Computed values

amorphous Al2O3 with 7.2 OH per 100 Å² of surface, pentanenitrile adsorbed, supercell area of 1.11 nm² by transition-state theory on r2SCAN+rVV10 (remark: not checked against measurements; one patch of a glass that a learned potential made; the slab has a lower form) => Arrhenius E_a for molecular desorption at 250 °C 1.06 eV, log10 of the frequency factor for molecular desorption in s⁻¹ at 250 °C 17.7, 150 °C rate constant for desorption as the intact molecule, as log10(k/s⁻¹) 5.1, 250 °C rate constant for desorption as the intact molecule, as log10(k/s⁻¹) 7.5, 350 °C rate constant for desorption as the intact molecule, as log10(k/s⁻¹) 9.1, 450 °C rate constant for desorption as the intact molecule, as log10(k/s⁻¹) 10.3
gaseous FeS, name: iron monosulfide by B2GP-PLYP-D3(BJ)//ωB97X-D3(BJ) (remark: the triplet is spin-contaminated, so the true gap may differ much) => ΔE_elec(triplet − quintet) 0.96 eV